* a shorted capacitor of polar (Pca21) Hf0.5Zr0.5O2 (001) between Ti-ended TiN(111) electrodes, 8 cation planes thick, ordered alloy, rock-salt TiN strained to fit the film, abrupt single-domain model, polarization counted from cubic fluorite, with 1/2 O removed for each outermost cation at its top interface, polarized away from the top interface, planes counted from the interface that the polarization points away from: r²SCAN+rVV10 (remark: not checked against measurements; the film became distorted at an interface) density of states at the Fermi level in cation plane 1 0.29 per eV per cation, density of states at the Fermi level in cation plane 2 0.020 per eV per cation, density of states at the Fermi level in cation plane 3 0.0018 per eV per cation, density of states at the Fermi level in cation plane 4 0.00028 per eV per cation, density of states at the Fermi level in cation plane 5 0.00086 per eV per cation, density of states at the Fermi level in cation plane 6 0.012 per eV per cation